DFT results

crystal & space group & functional & RPBE adsorption energy of Cl [eV] \\
\hline
(100) TiNi$_2$O$_4$ surface & Fd$\bar{3}$m, #227 & RPBE & 0.04 \\